Simulation summary

| crystal | symmetry | theory | result |
|---|---|---|---|
| rubidium gold bromide (Rb₄Au₃Br) | P4/mmm | G0W0 from r2SCAN, before the exciton | theoretical G₀W₀ quasiparticle gap (excitonic effects neglected) 2.14 eV |
| Ni₁₁Ge₂O₁₆ | P-1 | r2SCAN+U | elastic shear modulus 92 GPa; Young's modulus 239 GPa |